compound  system  functional  remark  result
initially clean Cu(110) after adsorption of 2.8 F atoms per nm²  reaction 1/2 F2(g) → F(surface), cell area 0.72 nm²  RPBE//r2SCAN+rVV10  r2SCAN+rVV10 missed its lab check  ΔE$_r$ averaged over coverage from 0 to this value -2.87 eV; mean reaction energy between 1.4 nm⁻² and this coverage -2.87 eV
initially bare Si(100), with buckled dimers (p(2×2)), after adsorbing 3.4 HCl per nm²  reaction HCl(g) → HCl(surface, split or whole), 1.18 nm² cell  r2SCAN+rVV10  this method missed its lab check on metals  ΔE$_r$ averaged over coverage from 0 to this value -3.00 eV; mean reaction energy between 1.7 nm⁻² and this coverage -3.04 eV
pristine m-HfO$_2$(-111) after substitution of S for 6.9 O/nm²  reaction O(surface) + 1/2 S2(g) → S(surface) + 1/2 O2(g), cell area 1.31 nm²  HSE06//r2SCAN+rVV10  not checked against measurements; a rebuilt layer, which a real surface needn't reach  ΔE$_r$ averaged over coverage from 0 to this value 1.90 eV
initially clean Al(111) after adsorption of 14.5 O atoms per nm²  reaction 1/2 O2(g) → O(surface), cell area 0.83 nm²  RPBE//r2SCAN+rVV10  r2SCAN+rVV10 missed its lab check  ΔE$_r$ averaged over coverage from 0 to this value -4.26 eV; mean reaction energy between 10.9 nm⁻² and this coverage -4.49 eV